First-principles data

| compound | space group | functional | bandgap difference (lowest direct − fundamental, DD-r2SCANH) [eV] |
|---|---|---|---|
| gallium niobate | I4_1md | DD-r2SCANH with spin-orbit coupling | 0.00 |
| NaSbSe2 | P2_1/c | DD-r2SCANH with spin-orbit coupling | 0.21 |
| LiBF4 | Cmcm | DD-r2SCANH | 0.01 |
| K2NiCl6 | Fm-3m | DD-r2SCANH | 0.03 |
| KTlS2 | I4/mcm | DD-r2SCANH with spin-orbit coupling | 0.00 |
| Pb3Mg3(TeO6)(PO4)2 | P321 | DD-r2SCANH with spin-orbit coupling | 0.25 |
| fluorite-type barium fluoride | - | DD-r2SCANH with spin-orbit coupling | 0.10 |
| Li5TiP3 | Imm2 | DD-r2SCANH | 0.38 |
| RbAuTe | Pmma | DD-r2SCANH with spin-orbit coupling | 0.01 |
| CsBaSF | P4/nmm | DD-r2SCANH with spin-orbit coupling | 0.00 |
| LaHS | P6_3/mmc | DD-r2SCANH with spin-orbit coupling | 0.02 |
| rhodium vanadate | Pnc2 | DD-r2SCANH with spin-orbit coupling | 0.40 |